{"compound": "AgAlGeSe2S2", "space_group": "#5", "method": "HSE06 hybrid DFT", "energy of mixing from AgAlGeSe4 and AgAlGeS4 in the I-4 structure [meV/atom]": 3.625}